Calculated properties

When cubic ZnS(100) grown on BaI₂(100) is calculated with r²SCAN+rVV10, the work of separation is 0.941 J/m², the shortest distance across is 2.64 Å and the interface dipole is 1.63 eV.
When CaF₂(110) grown on AlN(112̄0) is calculated with r²SCAN+rVV10, the work of separation is 1.32 J/m², the shortest distance across is 1.77 Å and the interface dipole is -2.21 eV.
When WC(101̄1) grown on Cu(111), coincidence cell 3 is calculated with r²SCAN+rVV10, the work of separation is 3.54 J/m², the shortest distance across is 2.15 Å and the contact potential is -0.761 eV.
When Fm-3m Pt(100) on P21/c Pd7Se2(10-1), fit 3 is calculated with r²SCAN+rVV10, the work of separation is 3.24 J/m², the shortest distance across is 2.43 Å and the contact potential is 0.864 eV.
We ran r²SCAN+rVV10 on Sr₃SiO(100) grown on Sr₃GeO(100) and found that its work of separation is 1.53 J/m², its shortest distance across is 2.54 Å and its interface dipole is -0.0893 eV.
We ran r²SCAN+rVV10 on CsBr(110) grown on BaBiO₃(101̄) and found that its work of separation is 0.569 J/m², its shortest distance across is 3.11 Å and its interface dipole is -0.992 eV.
We ran r²SCAN+rVV10 on Cu(111) grown on MgPd(110), coincidence cell 3 and found that its work of separation is 2.88 J/m², its shortest distance across is 2.58 Å and its contact potential is 0.724 eV.
We ran r²SCAN+rVV10 on Na₂S(110) grown on SrAu₂O₄(112) and found that its work of separation is 1.54 J/m², its shortest distance across is 2.19 Å and its interface dipole is -1.59 eV.